Simulation summary

Crystal	Space group	Case	Functional	Remark	Result
Nb	Im-3m	Cr on Nb's site at the coherent twin boundary on (112), after sliding sideways from the ideal structure	DFT (r2SCAN)	not checked against measurements; the reference site may not be converged	segregation energy at the site closest to the fault plane (negative = bound) -0.019 eV
cubic Mo	Im-3m	cleavage fracture on a (100) plane decorated with Zr_Mo substitutional defects, 1 Zr per 4 primitive in-plane unit cells (planar density 2.52 × 10¹⁴ cm⁻²), electrically neutral cell, fracture plane between layers initially 1.58 Å apart	RPBE on rescaled r2SCAN geometries	the same calculation in r2SCAN missed its lab check; may be of another magnetic state	segregation energy per Zr atom from the bulk to the relaxed fracture surface (negative for an embrittler) -1.02 eV; relaxed (W_sep − W_sep,pure)/W_sep,pure -6.8 %